Simulation summary

low-cristobalite SiO2(101) (single-silanol coverage: 4.9 nm⁻²), band of the Si-O stretch of OH bonded to In and Si (one mode per cell) at the reacting site after the step In-O-H* + HfCl4 → In-O-HfCl3* + HCl (earlier: InMe3 binds at O-H and loses Me as CH4, then H2O replaces the grafted group's Me with OH, releasing CH4 (twice)), supercell cross-section 1.6 nm² by r2SCAN+rVV10 (remark: not checked against measurements; the product may have lower forms) → infrared band strength per cell for out-of-plane polarisation 77 km/mol